First-principles data

intermediate of the gas-phase reaction Si(OCH3)3(CH2CH2CH3) + cyclo[NHSiH2NHSiH2] → Si(OCH3)2(CH2CH2CH3)(NHSiH2NHSiH2OCH3), singlet, with both the old and the new bonds; second reactant: a molecular model of a silazane ring of two Si; surface modeled: silicon nitride
functional: PBE0-D3(BJ)//ωB97X-D3(BJ)
remark: not checked against measurements; a structure keeps a stray imaginary mode
enthalpy at 298 K with respect to the infinitely separated reactants: 6.6 kJ mol⁻¹

clean Mo(110), one impact of a neutral 5 eV F atom, incident along the normal, on a line that passes 0.87 Å from Mo at the top and 0.84 Å from Mo 2.1 Å below the top, slab at 0 K, at the moment of the greatest force on the projectile
functional: r2SCAN meta-GGA
remark: not checked against measurements; one trajectory, not a mean
potential energy change ΔE<sub>pot</sub> from the resting slab and far-off projectile: 1.70 eV

substitutional Bi on the Ta site in amorphous Ta<sub>40</sub>W<sub>35</sub>Si<sub>25</sub>, mean over sites
functional: PBEsol on r²SCAN geometries
remark: not checked against measurements; a learned potential made the glass; only 2 sites gave a value
substitutional defect formation energy (bulk Bi and bulk Ta reservoirs): 3.14 eV

hydroxylated hexagonal La2O3(0001), with 10.0 OH per nm², Hf atom (in C7H11HfN; bonded to N and 5 C, and to 2 O of the surface) of the adsorbed product of the step O-H* + O-Hf(C5H5)(NMe2)2* → (O)2Hf(C5H5)(NMe2)* + HNMe2 (earlier: HfCp(NMe2)3 binds at O-H and loses NMe2 as HNMe2), coverage 0.83 per nm²
functional: r²SCAN on r²SCAN+rVV10 geometries
remark: one of several forms of this termination; the surface is metastable, as it has a lower form; the product may have lower forms; a little less sure, as it converged slowly
Bader charge of Hf with the core hole (hole charge included): 2.36 e
gain in QTAIM electron population of the adsorbate due to the core hole (exaggerates the charge transfer): 0.48

p-OSG (SiCOH) with 2 CH3 per 3 Si (cell composition Si<sub>27</sub>C<sub>18</sub>O<sub>45</sub>H<sub>54</sub>), reaction Si-O + H2S → Si-SH + H-O of one molecule with one Si-O bond, lowest found in a search over such bonds
functional: r²SCAN+rVV10
remark: barely checked against measurements; the glass is a bond-switching model; probably about 0.2 eV too low, to judge by coupled cluster on molecules
transition-state energy relative to the gas-phase molecule and pristine glass: 1.42 eV

alpha-quartz SiO<sub>2</sub> in P3<sub>2</sub>21, Al<sub>Si</sub>-As<sub>Si</sub>, net spin 0 μB at charge 0 and 1 μB at charge -1
functional: DD-r²SCAN
remark: one charge is never the lowest (negative U); such values missed their lab check
vertical emission energy for radiative capture of an electron by the defect in charge state 0: 0.24 eV
Franck-Condon photoionization energy for electron release from charge -1: 6.32 eV
E<sub>em</sub> for hole capture at q = -1 (vertical, if radiative): 4.26 eV
E<sub>abs</sub> for hole photoemission to the valence band from q = 0 (vertical): 10.34 eV

4H-SiC, P<sub>C</sub>-Ti<sub>Si</sub>, on the quasi-cubic site of C and the quasi-cubic site of Si, net spin 0 μB at charge +1 and 1 μB at charge 0
functional: DD-r²SCAN
remark: such barriers missed their lab check, and real ones can be far lower
nonradiative electron capture barrier in the Marcus approximation, charge state +1 before capture: 0.28 eV

the gas-phase ligand exchange In(CH3)3 + SiCl(CH3)3 → In(CH3)2Cl + Si(CH3)4
functional: PBE0-D3(BJ)//ωB97X-D3(BJ)
remark: not checked against measurements
enthalpic barrier at 298 K from infinitely separated reactants along the singlet reaction path: 120.0 kJ mol⁻¹

a-In–Ga–Zn–O with cation ratio In:Ga:Zn = 1:4:1, O atom (bonded to 2 Ga and 1 Zn; 3.60 Å from the defect) at interstitial H (charge -1; as a hydroxyl; nearest metals Ga at 2.4 Å, In at 2.7 Å, Ga at 3.0 Å, Ga at 3.3 Å and Ga at 3.4 Å)
functional: LAK on r²SCAN geometries
remark: such values missed their lab check; a learned potential made the glass; metals trap two of the electrons, and in HSE06 such forms are almost never as stable as charge +1; includes a lasting rearrangement of the glass
oxygen-17 quadrupolar coupling C_Q: 3.10 MHz

β-phase Si<sub>3</sub>N<sub>4</sub>(0001) at coverages of 6.0 NH<sub>2</sub> nm⁻² and 6.0 NH nm⁻², reaction N-Si(SiCl3)Cl2* + NH2 → N-Si(SiCl3)Cl(NH2)* + Cl (ligand's substitution by a radical; following N-H* + Si2Cl6 → N-Si(SiCl3)Cl2* + HCl; the grafted Si is bonded to one NH of the surface; SiCl3 = trichlorosilyl), 1.50 nm² cell
functional: HSE06-D3(BJ)//r²SCAN+rVV10 with a CCSD(T) cluster correction
remark: not checked against measurements; a barrierless path may exist
activation barrier from the start of the path: 0.53 eV
energy of the activated complex with the isolated reactants taken as zero: 0.32 eV

interstitial F in the subsurface of Al-terminated RuAl(100), the most weakly bound atom of an adsorbed layer of 9.8 F atoms/nm² (7 per cell), with the others left on the surface, most stable site up to 2.15 Å deep
functional: rev-vdW-DF2
remark: this method missed its lab check on pure metals
ΔE relative to on-surface F: 2.48 eV

monoclinic ZrO2 in P21/c, Mg on Zr's site next to Ti on Zr's site, charge -1, spin 1/2, about C1 symmetry, nucleus: O with 3 Zr at 2.03 to 2.18 Å, 2.93 Å from the atom with the most spin
functional: HSE06 hybrid DFT
remark: this charge is never the stable one
atomic p spin population ρ<sub>p</sub> (PAW sphere): 0.020 electrons